Formula  System  Theory  Remark  Result
amorphous InGaZnO4 (cooled at 270 K/ps)  O atom (of a hydroxyl; neighbours Zn at 2.06 Å (which has 4 O), In at 2.11 Å (5 O), Zn at 2.26 Å (5 O); H at 0.978 Å; 0.98 Å from the defect) at interstitial H (charge +1; as a hydroxyl; nearest metals Zn at 2.2 Å, Ga at 2.4 Å, Zn at 2.6 Å, Zn at 2.7 Å and In at 2.7 Å), 1 eV broadening, energy scale calibrated to ZnO's measured peak  LAK with a full core hole on r2SCAN geometries  not checked against measurements; a learned potential made the glass  peak cross-section of the O K-edge absorption (1st of 2 peaks) 1.14 Mb; peak cross-section of the O K-edge absorption (2nd of 2 peaks) 0.64 Mb
amorphous ternary oxide containing gallium and zinc in a mole ratio of 1 to 2  O atom (neighbours Ga at 1.83 Å (which has 4 O), Ga at 1.83 Å (4 O), Zn at 2.00 Å (5 O)), sample 4, generated by quenching, no defect introduced, smeared by 1 eV, energy axis anchored to the peak position measured for ZnO  LAK with a full core hole on r2SCAN geometries  not checked against measurements; a learned potential made the glass  peak cross-section of the O K-edge absorption (1st of 3 peaks) 1.19 Mb; peak cross-section of the O K-edge absorption (2nd of 3 peaks) 0.59 Mb; peak cross-section of the O K-edge absorption (3rd of 3 peaks) 0.50 Mb
amorphous Ga-Zn oxide (Ga:Zn = 5:1)  O atom (of a hydroxyl; neighbours Ga at 1.84 Å (which has 4 O), Zn at 2.08 Å (4 O); H at 0.981 Å; 0.98 Å from the defect) at interstitial H (charge +1; as a hydroxyl; nearest metals Ga at 2.4 Å, Zn at 2.5 Å, Ga at 3.0 Å, Ga at 3.1 Å and Ga at 3.2 Å), 1 eV broadening, energy scale calibrated to ZnO's measured peak  LAK with a full core hole on r2SCAN geometries  not checked against measurements; a learned potential made the glass  peak cross-section of the O K-edge absorption (1st of 2 peaks) 1.45 Mb; peak cross-section of the O K-edge absorption (2nd of 2 peaks) 0.55 Mb
amorphous In-Ga-Zn-O (In:Ga:Zn = 1:4:1)  O atom (neighbours Ga at 1.82 Å (which has 4 O), Ga at 1.84 Å (4 O), Ga at 2.11 Å (5 O)), sample 2, generated by quenching, no defect introduced, smeared by 1 eV, energy axis anchored to the peak position measured for ZnO  LAK with a full core hole on r2SCAN geometries  not checked against measurements; a learned potential made the glass  peak cross-section of the O K-edge absorption (1st of 2 peaks) 1.19 Mb; peak cross-section of the O K-edge absorption (2nd of 2 peaks) 0.81 Mb